formula; symmetry; system; theory; remark; surface energy [J/m2]
Ti6Bi2N; P-3m1; (0001) face, 4.8 Å thin film; r2SCAN+rVV10+SOC; -; 1.66
MgLa2Y; C2/m; (100) surface, 7.8 Å film; MACE-MPA-0 (machine-learned potential); -; 0.69
AuSn2Bi; R3m; (11-20) face, 4.3 Å thin film; DFT (PBEsol); -; 0.49
CuCd2InSe4; Cm; (010) surface, 6.3 Å film; r2SCAN meta-GGA; -; 0.38
Ge2Bi2Se5; Cm; (010) face, 11.5 Å thin film; r2SCAN meta-GGA; -; 0.12
Zr8N3O2; C2/m; (110) surface, 11.0 Å film; r2SCAN meta-GGA; -; 1.90
AuZn5; P21/m; (010) face, 12.0 Å thin film; PET-MAD-S 1.6 (machine-learned potential); doubtful; 0.92
Ta3W3Mo; R3m; (11-20) surface, 6.8 Å film; r2SCAN meta-GGA; -; 3.15
NbWGe4; C2/m; (110) face, 12.4 Å thin film; SevenNet-l3i5 (machine-learned potential); -; 1.04
Ca6O5F; C2/m; (010) face, 5.1 Å thin film; DFT (PBEsol); -; 1.63
WMoGe2; P-6m2; (11-20) surface, 7.9 Å film; r2SCAN+SOC; doubtful: it includes the strain energy of another functional's geometry; 2.15
Ti4MoIr5; P4/mmm; (110) face, 8.1 Å thin film; rev-vdW-DF2; doubtful: it includes the strain energy of another functional's geometry; 2.75
RbKBrI; P4/mmm; (110) face, 3.5 Å thin film; DFT-LDA; doubtful: it includes the strain energy of another functional's geometry; 0.17
HfIrGe; Pnma; (100) face, 9.7 Å thin film; r2SCAN+D3(BJ)+SOC; doubtful: it includes the strain energy of another functional's geometry; 2.35
Pd6Cu2Ge; P-62m; (10-10) face, 12.5 Å thin film; HSE06 hybrid DFT; doubtful: it includes the strain energy of another functional's geometry; 1.25
Ag2TlAsS4; I222; (010) face, 10.1 Å thin film; r2SCAN meta-GGA; -; 0.19
Sc2Au4ZnGa; R-3m; (11-20) surface, 6.9 Å film; PET-OMat-S (machine-learned potential); -; 0.95
MgY8S4; I4/m; (101) face, 7.3 Å thin film; PET-OMAD-S (machine-learned potential); -; 1.06
TiZnGa; P-6m2; (11-20) face, 12.5 Å thin film; r2SCAN+SOC; -; 1.55
CsNa2F3; Immm; (010) face, 11.4 Å thin film; WC; doubtful: it includes the strain energy of another functional's geometry; 0.26
FeSi2; P4/mmm; (001) surface, 20.4 Å film; PET-MAD-S 1.6 (machine-learned potential); -; 1.93
Mg3La4Y; P4/mmm; (110) face, 5.4 Å thin film; vdW-DF-cx; doubtful: it includes the strain energy of another functional's geometry; 1.03
Pt2NiZn; I4/mmm; (100) face, 9.7 Å thin film; DFT-LDA; doubtful: it includes the strain energy of another functional's geometry; 2.27
YTaN2O; Pmc21; (110) surface, 9.4 Å film; HSEsol; doubtful: it includes the strain energy of another functional's geometry; 1.57
SrHgPb; P63mc; (11-20) surface, 7.5 Å film; DFT (PBEsol); doubtful: this method may have relaxed the cell to another structure than the given one; 0.66
hafnium mononitride; P63/mmc; (10-10) face, 8.1 Å thin film; HSE06 hybrid DFT; doubtful: it includes the strain energy of another functional's geometry; 2.16
HfTiB4; I-4m2; (100) surface, 9.5 Å film; SevenNet-0+D3(BJ) (machine-learned potential); -; 3.83
CdVO3; Pnma; (100) surface, 7.1 Å film; r2SCAN+D3(BJ); -; 0.95
zirconium(IV) sulfide; Fd-3m; (001) face, 10.3 Å thin film; DFT (PBEsol); -; 0.57
HfNbInC; P-3m1; (11-20) face, 8.1 Å thin film; SevenNet-0 (machine-learned potential); -; 1.78
Ta4NiP; P4/mcc; (101) surface, 5.7 Å film; HSE06 hybrid DFT; doubtful: it includes the strain energy of another functional's geometry; 2.73
Rb2PtTe2; Immm; (100) face, 10.0 Å thin film; DFT (PBEsol); -; 0.70